First-principles data

Sr2TiBiO6 (space group P4/mmm) by SevenNet-0 (machine-learned potential) (remark: without LO-TO splitting) -> top optical phonon 683 cm⁻¹